Computed values

HSE06 predicts that Al on Ga's site next to Ca on Ga's site in wurtzite GaN (P63mc) (charge +1, spin 1, about C1 symmetry, nucleus: Ga with 4 N at 1.92 to 1.96 Å, 1.96 Å from the atom with the most spin, mean of 2 alike) (remark: the isotropic part lacks core polarization) has an A_iso(⁶⁹Ga) of -50.8 MHz and an axial hyperfine coupling constant b of ⁶⁹Ga (with A∥ = a + 2b) of 0.97 MHz.